DFT results

formula	symmetry	case	method	remark	result
Li-Mg-Au-Sn compound LiMgAuSn	F-43m	cell and coordinates from the r²SCAN meta-GGA	r2SCAN	the lattice has imaginary phonons at 295 K in one or more functionals	average carrier speed at the Fermi level 9.74 ×10⁵ m/s
gas-phase reaction ZnMe(OtBu) → Zn(OtBu) + Me	-	-	a collision-limit estimate on CCSD(T)//PBE0-D3(BJ)	not checked against measurements	log10 of the upper limit to the high-pressure-limit rate constant (s⁻¹) at 200 °C -18.0; log10 of the upper limit to the high-pressure-limit rate constant (s⁻¹) at 300 °C -11.8; log10 of the upper limit to the high-pressure-limit rate constant (s⁻¹) at 400 °C -7.4
isolated Kr⁰–Au⁰ atom pair	-	spin treatment: unrestricted, state: lowest found	scalar-relativistic r²SCAN	-	expectation value of the S² operator with the atoms 0.35 Å apart 8.77; expectation value of the S² operator with the atoms 0.4 Å apart 3.76; expectation value of the S² operator with the atoms 0.45 Å apart 0.76; expectation value of the S² operator with the atoms 0.5 Å apart 0.77; expectation value of the S² operator with the atoms 0.6 Å apart 0.76; expectation value of the S² operator with the atoms 0.7 Å apart 0.75
aluminium arsenide	F-43m	1/6[11-2](111) slip, glide set, 3% tensile strain normal to the slip plane, including the work done against the constant normal stress	r2SCAN	not checked against measurements	unstable stacking fault energy γ_usf with relaxation only normal to the slip plane 1245 mJ/m²; fraction of the full slip at which the generalized stacking fault energy peaks, relaxed only along the normal 0.5; ideal shear strength (atoms relaxed only normal to the slip plane) 17.52 GPa; γ-surface energy at the full slip vector, atoms relaxed only perpendicular to the slip plane 17.5 mJ/m²
β-phase Si3N4 (0001) surface functionalized with NH2 at 6.0 groups/nm² and NH at 6.0 groups/nm²	-	etch step (*N)2SiF2 + HCOOH(g) → (*N)SiF2(OCHO) + *NH (HCOOH breaking the Si-N back bond; once the site has reacted with 1 HF; the site also has a dative bond to *NH2), 1.50 nm² slab model	r²SCAN+rVV10	so low a frequency is only rough	lower bound on the magnitude of the TS imaginary frequency 165 cm-1
single Mo adatom on Ta(110) with Ti in a quarter of its top layer	-	-	PBEsol	the added element's arrangement is assumed	nearest-neighbour distance to Ta at the saddle point for the most facile hop 2.38 angstrom; hTS of the easiest hop (zero at the clean surface's outermost atom) 1.78 angstrom; net atomic charge from Bader analysis at the saddle of the easiest hop -0.44 e; Hirshfeld spin moment (absolute value) of the diffusing adatom at the top of the lowest hopping barrier 0.00 μB
clean Si(001)-(2×1) surface	-	band of the antisymmetric Si-Cl stretch of Cl bonded to Si (2 modes per cell) at the reacting site after the step SiHCl3(g) → SiCl3* + H* (at the two atoms of one dimer (bare Si and bare Si)), A_cell = 2.4 nm²	PBEsol	not checked against measurements; the product may have lower forms; rough, from few k-points	IR intensity per cell summed over both in-plane directions 280 km/mol
bare RuAl(110)	-	surface Ru atom (bonded to H, 6 Al and 4 Ru, and to C of the adsorbate; 0.1 Å above the adsorbate-free surface's top heavy atom) beside reacted SiMe3Cl (split into C2H6Si (on Ru), CH3 (on Ru) and Cl (on Al and Ru)), coverage 1.00 per nm²	r²SCAN on r²SCAN+rVV10 geometries	other products may be lower	Bader charge on Ru in the ground state -1.65 e; q_Bader(Ru) with the core hole (hole charge included) -1.51 e
clean Ru(0001) surface	-	reaction Ta(NMe2)5 → Ta(NMe2)4* + NMe2* (Ta(NMe2)5 = pentakis(dimethylamido)tantalum) at a full inhibitor layer of (dimethylamino)trimethylsilane (bound by SiMe3(NMe2) → SiC5H14N* + ½ H2; 1.9 per nm²), less one molecule per cell,, slab cell with a surface area of 1.57 nm²	r²SCAN+rVV10	not checked against measurements; an unconfirmed saddle	energy of the transition state with respect to the separated reactants -0.77 eV; activation energy Ea referenced to the adsorbed state 0.69 eV; change in transition-state energy on inhibition, inhibited minus uninhibited, most favourable site on each surface 1.55 eV
freestanding ZrO2 membrane with (111) faces and 5 cation layers, derived from the monoclinic P21/c polymorph	-	surface loading of 1 HF for every 49 Å² of each face	r²SCAN+rVV10	not checked against measurements	effective CN in cation plane 1, numbered from the surface inward and averaged over both faces 5.8; effective CN in cation plane 2, numbered from the surface inward and averaged over both faces 6.6; effective CN in cation plane 3, numbered from the surface inward and averaged over both faces 6.7
free-standing α-Al2O3 in the corundum structure (R-3c, (11-20) slab, thickness = 6 cation layers)	-	top and bottom surfaces each with 2 NH3 added per 36 Å², Miller indices of the 4.8 × 4.8 × 13.0 Å cell	LDA on r²SCAN+rVV10 geometries	not checked against measurements	surface energy per unit area (mean of both faces, relative to the crystal and free NH3 at 0 K) 0.54 J m⁻²; E − E(bulk R-3c corundum + free NH3) at 0 K 100.3 meV per cation; [E(slab + n NH3) − E(bare slab) − n E(NH3)]/n -2.065 eV
InP	F-43m	under a constant hydrostatic pressure of 8 GPa, in tension along [100], other stresses relaxed, stress and strain counted from the hydrostatic state	r2SCAN	on a k-mesh that may miss the band edges	calculated Eg at 0% strain in tension 1.57 eV; calculated Eg at 1% strain in tension 1.53 eV; calculated Eg at 2.5% strain in tension 1.47 eV; calculated Eg at 5% strain in tension 1.36 eV; calculated Eg at 7.5% strain in tension 1.23 eV; calculated Eg at 10% strain in tension 1.07 eV
zinc telluride	-	F_{i}, atoms exchanged with reservoirs of the pure elements	r²SCAN+rVV10 with HSE06 band edges	a lower state may be missing; not checked against measurements	formation energy with the Fermi level at midgap -2.63 eV; favoured charge state with the Fermi energy at the middle of the band gap -1 e
amorphous SiO2 with 4.1 OH per nm²	-	reaction O-H* + Hf(MeCp)2Me(OMe) → O-Hf(MeCp)2Me* + MeOH (Hf(MeCp)2Me(OMe) = methoxo(methyl)bis(methylcyclopentadienyl)hafnium), 1.45 nm² cell, gas at 10 Pa	transition-state theory on HSE06-D3(BJ)//r²SCAN+rVV10	r2SCAN+rVV10 missed its lab check on sticking probabilities; one patch of a glass that a learned potential made; the reference surface relaxed to a lower form; the slab has a lower form	common logarithm of the forward reaction rate coefficient (per second, from the adsorbed state) at 250 °C 3.5
charge-compensated Sc-doped tetragonal Hf0.5Zr0.5O2 (P42/nmc) with Sc on 6.25% of cation sites and vacancies on 1.56% of O sites	-	0% biaxial strain relative to the polar phase's (111) plane, lowest-energy orientation for this phase, one Hf15Zr15Sc2O63 SQS cell	r²SCAN+rVV10	-	average Bader charge of Sc 2.12 e; average Bader charge of Hf 2.73 e; average Bader charge of Zr 2.70 e; average Bader charge of O -1.36 e
LiSr2Ge3 (lithium strontium germanide)	Fddd	r2SCAN-relaxed structure, a < b < c	PBEsol	-	Sharvin conductance per unit area through the (111) plane 0.0666 ×10¹⁵ S/m²